Calculations on Mg at the Σ7 (321)[-111] symmetric tilt grain boundary in fcc Cu (substituting for Cu 1.8 Å from the boundary plane, one solute atom per 0.96 nm²) with r2SCAN (remark: this method missed its lab check) yield an E<sub>seg</sub> relative to a substitutional site in bulk Cu (negative if bound) of -0.34 eV.
Calculations on Hf at the coincidence interface of Cu(111) with bcc Ta(110) (substituting for Cu 3.1 Å from the interface plane, one solute atom per 0.78 nm², matched at 14:10 surface cells, rotated by 10.2°, Ta strained by 3.1% and -2.7%) with r2SCAN (remark: not checked against measurements; an idealized interface, with no sites tried inside the Ta) yield an E<sub>seg</sub> relative to a substitutional site in bulk Cu (negative if bound) of -0.38 eV.